Simulation summary

## ferroelectric Pca2_1 Hf₀.₅Zr₀.₅O₂(001) film sandwiched between W(110) electrodes under short-circuit conditions, 8 cation planes thick, ordered alloy, bcc W strained to fit the film, abrupt single-domain model, polarization counted from cubic fluorite, with W in place of all the outermost cations and 1 O added for each outermost cation at its top interface, at the top electrode
LDA on r2SCAN+rVV10 geometries results
remark: the same calculation in r2SCAN+rVV10 missed its lab check; includes any change in the interface's bonding
change in electron Schottky barrier height on polarization reversal (P away from minus toward the electrode): 0.84 eV

## S in place of one Ni atom in the top plane of the ferromagnetic Ni(100) surface, optimized geometry has S off its nominal site
RPBE on rescaled rev-vdW-DF2 geometries results
remark: the same calculation in rev-vdW-DF2 missed its lab check on pure metals
E_f(S_Ni) referenced to H₂S(g) − H₂(g) and to FM bulk Ni: -1.38 eV
segregation energy relative to the equivalent site 5.2 Å below the surface (negative if this site is favored): -2.29 eV

## H/Si(110) (H-capped everywhere but the reacting site), band of the Si-H stretch of SiH bonded to three Si (2 modes per cell) at the reacting site before the step SiH3Cl(g) → SiH3* + Cl* (at two bonded surface atoms (bare Si and bare Si)), 1.3 nm² surface cell
DFT-PBEsol results
remark: not checked against measurements; rough, from few k-points
IR band intensity per simulation cell (sum over both field directions parallel to the surface): 150 km/mol

## two-atom system of uncharged La and Tl in free space, pair energy minus the sum of the isolated-atom energies, lowest state found
scalar-relativistic PBE0 results
remark: not checked against measurements; lacks spin-orbit coupling, which matters here
interaction energy at a separation of 2 Å: 7.214 eV
interaction energy at a separation of 2.2 Å: 2.741 eV
interaction energy at a separation of 2.4 Å: 0.533 eV
interaction energy at a separation of 2.6 Å: -0.708 eV
interaction energy at a separation of 2.8 Å: -1.296 eV

## single gas-phase pair of neutral Zr atoms, most stable electronic state found within the spin-unrestricted approach
scalar-relativistic r2SCAN results
⟨S²⟩ at 0.3 Å: 1.00
⟨S²⟩ at 0.4 Å: 2.00
⟨S²⟩ at 0.45 Å: 0.00
⟨S²⟩ at 0.5 Å: 0.00
⟨S²⟩ at 0.6 Å: 0.00
⟨S²⟩ at 0.7 Å: 0.00

## [Ru(C₆H₄O₂)(H₂O)₄]⁺ dissolved in water, octahedral, doublet, ligand bound by 2 phenolic O; ligand, in any protonation state: catecholate
B3LYP-D4/C-PCM with no outer waters results
highest harmonic vibrational frequency: 3803 cm⁻¹

## carbon-depositing step CH₂C* → CH₂* + C* on silicon-terminated NiSi₂(111)
RPBE//rev-vdW-DF2 results
remark: not checked against measurements
ΔE of reaction with adsorbates at infinite separation: 1.42 eV

## gaseous SnMe3(SMe)
PBE0-D3(BJ) results
permanent electric dipole moment: 2.11 D
energy of the highest-lying occupied molecular orbital: -6.33 eV
theoretical HOMO–LUMO gap: 5.87 eV
ZPE: 385.4 kJ/mol
standard molar entropy at 298 K: 460 J/(mol K)
harmonic frequency of the strongest IR band: 783 cm⁻¹

## gaseous Te(iPr)⁺, triplet, cation of: isopropyltellurium
r2SCAN-D4//ωB97X-D3(BJ) results
remark: the singlet is spin-contaminated, so the true gap is probably about twice this
singlet–triplet electronic energy gap (E_S − E_T): 0.34 eV

## reaction SiH2SiH2* → 2 SiH2* on Co/Si-terminated CoSi(100) precovered with 12.8 Si per nm², supercell area of 1.17 nm²
rev-vdW-DF2 results
remark: this method missed its lab check on clean surfaces' barriers; the surface itself rearranges
barrier height from the adsorbed reactant to the transition state: 1.15 eV

## gas-phase reaction Mo(OMe)6 → Mo(OMe)5 + OMe
ωB97M-V//PBE0-D3(BJ) results
remark: not checked against measurements; unsure, as CCSD(T) disagrees
BDE at 298 K: 206.2 kJ/mol
ΔG_rxn at 298 K and 1 bar: 145 kJ/mol
ΔG_rxn at 500 K and 1 bar: 104 kJ/mol
ΔG_rxn at 700 K and 1 bar: 64 kJ/mol

## amorphous In-Ga-Zn oxide (In:Ga:Zn = 5:1:6), In atom (bonded to 5 O; 2.82 Å from the defect) at interstitial H (charge +1; as a hydroxyl; nearest metals In at 2.6 Å, In at 2.6 Å, In at 2.7 Å, In at 2.8 Å and Zn at 3.5 Å)
LAK on r2SCAN geometries results
remark: such values missed their lab check, which had only other elements; a learned potential made the glass; includes a lasting rearrangement of the glass
quadrupole coupling constant C_Q of ¹¹⁵In: 193 MHz

## amorphous oxide with a metal composition of In:Ga:Zn = 10:1:1, In atom (neighbours O at 2.13, 2.13, 2.18, 2.22, 2.23 and 2.29 Å; nearest metal Ga at 3.10 Å), non-defective cell, melt-quench realization 2
HSE06 ΔSCF on r2SCAN geometries results
remark: not checked against measurements; a learned potential made the glass
In 3d core-level binding energy shift relative to the In average in the defect-free film: 0.15 eV

## low-density non-crystalline InGaZnO₄ (mass density 5.24 g/cm³), O atom (neighbours Ga at 1.84 Å (which has 4 O), Zn at 1.88 Å (3 O), In at 2.15 Å (5 O); 2.98 Å from the defect) at an O vacancy (charge +2; the missing O was bonded to 1 In, 1 Ga and 1 Zn; nearest metals In at 2.2 Å, Zn at 2.2 Å, Ga at 2.8 Å, Zn at 3.1 Å and In at 3.5 Å)
DFT-r2SCAN results
remark: such values missed their lab check; a learned potential made the glass; includes a lasting rearrangement of the glass
C_Q (e²qQ/h) of ¹⁷O: 5.87 MHz
electric-field-gradient (EFG) asymmetry η: 0.31

## 2H-aluminum nitride, C in an interstitial position, net magnetization 1 μB (q = +1), 2 μB (q = 0)
DFT-r2SCAN results
remark: the spin is unsure
mass-weighted atomic displacement between the relaxed +1 and 0 charge states: 1.53 amu^½ Å
peak atomic displacement for the +1/0 charge-state pair: 0.26 Å

## gas-phase dissociative electron attachment e⁻ + GeMe2(OMe)2 → GeMe(OMe)2⁻ + CH3
r2SCAN-D4//ωB97X-D3(BJ) results
remark: not checked against measurements
thermochemical threshold at 0 K: 1.25 eV

## gas-phase TeCl⁺ production via e⁻ + TeCl(NCO) → TeCl⁺ + NCO + 2e⁻
B2GP-PLYP-D3(BJ)//ωB97X-D3(BJ) results
remark: not checked against measurements
thermochemical threshold at 0 K: 11.38 eV

## defect complex of an oxygen vacancy and an added hydrogen atom near the a-HfO₂/a-InGaZnO₄ heterointerface, 1.0 Å from interface 1 on the amorphous InGaZnO₄ side
DFT-HSE06 results
remark: one site in one model; one charge is only metastable; the glass itself may hold the carrier; this method missed its lab check
E(0/-1) − E_V, with E_V of amorphous InGaZnO₄: 3.00 eV

## the gas-phase abstraction CuCl + H → Cu + HCl
ωB97M-V//ωB97X-D3(BJ) results
remark: this method missed its lab check on transition metals' reaction enthalpies
ΔH_r(T = 298 K): -60.5 kJ/mol
ΔG of reaction at 100 °C and 1 bar: -60.8 kJ/mol
ΔG of reaction at 200 °C and 1 bar: -60.7 kJ/mol
ΔG of reaction at 300 °C and 1 bar: -60.4 kJ/mol
ΔG of reaction at 400 °C and 1 bar: -60.0 kJ/mol

## the reaction Pt(acac)2* + H* → Pt(acac)* + Hacac* on Si-terminated PtSi(011) (axes b < a < c), Hacac: acetylacetone (enol), acac: acetylacetonate
rev-vdW-DF2 results
remark: a much lower path may exist; DFT didn't follow the whole path
Pt-O bond length in the transition state (breaking bond): 2.03 Å
O-H bond length in the transition state (forming bond): 2.60 Å
magnitude of the TS imaginary frequency with the slab atoms held fixed: 132 cm⁻¹
net Bader charge of the adsorbate at the transition state: -0.44 e
ZPE correction to the forward barrier: -0.06 eV

## amorphous oxide with a metal composition of In:Ga:Zn = 2:1:2, O atom (bonded to 2 In and 1 Zn; 3.45 Å from the defect) at interstitial H (charge +1; as a hydroxyl; nearest metals In at 2.5 Å, Ga at 2.7 Å, In at 2.7 Å, In at 2.9 Å and Ga at 2.9 Å)
DFT-r2SCAN results
remark: not checked against measurements; a learned potential made the glass; without the cell's charged background, about 0.2 eV higher per unit of positive charge; with the core hole its sign may differ
initial-state chemical shift of the O 1s binding energy from its mean in the defect-free film: -0.27 eV
initial-state O 1s core-level binding energy shift relative to the same atom in the defect-free structure: 0.11 eV

## reaction Ru(EtCp)(dmpd)* → Ru(cyclo[C(CHCH3)CHCHCHCH])(dmpd)* + H* on Ru(0001) precovered with 5.0 H per nm², 1.59 nm² cell, dmpd: 2,4-dimethylpentadienyl
r2SCAN+rVV10//rev-vdW-DF2 results
remark: the same calculation in rev-vdW-DF2 missed its lab check on clean surfaces' barriers; the search may have missed a lower arrangement of the layer
barrier height from the adsorbed reactant to the transition state: 0.26 eV
transition-state destabilization relative to the clean surface, both energies referenced to the gas (positive = less stable): 0.07 eV

## MoP (molybdenum phosphide) (P-6m2, no. 187), freestanding 1.75 nm (0001) film, 11 atomic layers thick, Mo-terminated top and bottom, top side covered with 5.5 ordered H adatoms per nm², current in the [1-100] direction at 300 K
PBEsol on rescaled r2SCAN geometries results
remark: not checked against measurements
width-normalized ballistic conductance: 13.6 G₀/nm
ballistic Landauer conductance per cross-sectional area G/A: 0.605 ×10¹⁵ S/m²
specific ballistic conductance (G/A) divided by its bulk value: 0.976
σ/σ_bulk (same constant τ): 0.594
ballistic conductance normalised by that of the bare film for the same transport direction: 0.956

## hydroxylated hexagonal La₂O₃(0001) at a coverage of 10.0 OH per nm², reaction O-H* + Hf(NMe2)4 → O-Hf(NMe2)3* + HNMe2 (first ligand exchange), 1.20 nm² supercell
RPBE//r2SCAN+rVV10 results
remark: r2SCAN+rVV10 missed its lab check on barriers
forward reaction barrier from the adsorbed state: -0.29 eV
apparent barrier referenced to separated reactants: 1.09 eV
ΔE‡_rev (adsorbed products): 0.58 eV
overall barrier height, largest energy difference between any state and a later, higher one, counting desorption: 1.38 eV

## surface reaction CO(ads) → C(ads) + O(ads) on Mo(110) with CO preadsorbed at a coverage of 7.1 nm⁻², supercell area of 1.12 nm²
harmonic transition-state theory on rev-vdW-DF2 results
remark: this method missed its lab check on clean surfaces' barriers; the barrier may be too high, as the path starts above the reactants' lowest state
decadic logarithm of the forward rate coefficient in s⁻¹ at 200 °C: 0.4
decadic logarithm of the forward rate coefficient in s⁻¹ at 300 °C: 2.4
decadic logarithm of the forward rate coefficient in s⁻¹ at 400 °C: 3.8

## one Al atom on free-standing monolayer 1H-MoTe2 with two Te vacancies, one in each face and as close as they can be, where it lands
r2SCAN+rVV10 results
q_Bader(Al): 0.84 e
Hirshfeld moment on Al: 0.57 μB
spin moment of the whole cell (N↑ − N↓): 1 μB
shortest aluminum–molybdenum distance: 2.64 Å

## the reaction Al(CH3CH(CH2)CH3)3* → Al(CH3CH(CH2)CH3)2* + CH3CH(CH2)CH3* on Al/Ni-terminated NiAl(110) precovered with 12.2 Al per nm², 1.64 nm² cell
harmonic transition-state theory on rev-vdW-DF2 results
remark: this method missed its lab check on clean surfaces' barriers; may be too fast, as any rise to the separated fragments isn't counted
decadic logarithm of the forward rate coefficient in s⁻¹ at 200 °C: 12.5
decadic logarithm of the forward rate coefficient in s⁻¹ at 300 °C: 12.6
decadic logarithm of the forward rate coefficient in s⁻¹ at 400 °C: 12.6
log10 of the probability of reaction per surface impingement from the gas at 300 °C: 0.0

## Co (cobalt) (P6₃/mmc, no. 194), freestanding 0.49 nm (11-20) film, 4 atomic layers thick, [0001] transport direction, T = 300 K
r2SCAN on rescaled PBEsol geometries results
remark: not checked against measurements
width-normalized ballistic conductance: 6.21 G₀/nm
ballistic Landauer conductance per cross-sectional area G/A: 0.972 ×10¹⁵ S/m²
specific ballistic conductance (G/A) divided by its bulk value: 0.711
σ/σ_bulk (same constant τ): 0.856
percentage of ballistic conductance carried by majority-spin electrons: 58 %

## amorphous oxide with a metal composition of In:Ga:Zn = 5:1:3, O atom (bonded to 2 In, 1 Ga and 1 Zn; 3.82 Å from the defect) at an O vacancy (charge +2; the missing O was bonded to 3 In and 1 Zn; nearest metals In at 2.3 Å, In at 2.3 Å, Zn at 2.6 Å, In at 2.6 Å and In at 3.7 Å)
LAK on r2SCAN geometries results
remark: such values missed their lab check; a learned potential made the glass
C_Q (e²qQ/h) of ¹⁷O: 1.73 MHz

## Rh (rhodium) (Fm-3m, no. 225), tungsten on the rhodium sublattice at the γ_us configuration for (111) slip by 1/6[11-2]
DFT-r2SCAN results
remark: not checked against measurements
segregation energy at the site closest to the fault plane (negative = bound): 0.077 eV
E_seg at the most stable site near the fault, negative for binding: -0.139 eV
change in fault energy per 1% of sites, estimated for a dilute random solid solution: -2.9 mJ/m²

## hydroxylated alpha-phase Al₂O₃ (0001) with 15.3 × 10¹⁴ bridging OH groups per cm², C atom (bonded to 3 H and Zn; one of 2 alike) of intact adsorbed ZnMe2, coverage = 0.73/nm2
r2SCAN on r2SCAN+rVV10 geometries results
C Bader charge (ground state): -0.39 e
net Bader charge of the core-ionized carbon atom, core-hole charge included: -1.20 e
ΔN_Bader of the adsorbate (core-hole state minus ground state, overestimates charge transfer): 0.10
difference between the highest and lowest initial-state C 1s shifts of like atoms: 0.08 eV

## CH₂OH* fragmentation step giving CH₂* + OH* on a Ti₅Si₃(0001) slab with an Si/Ti mixed termination
RPBE//rev-vdW-DF2 results
remark: not checked against measurements; its magnetic state may differ from rev-vdW-DF2's; the program warned about an electronic state
ΔE of reaction with adsorbates at infinite separation: -1.81 eV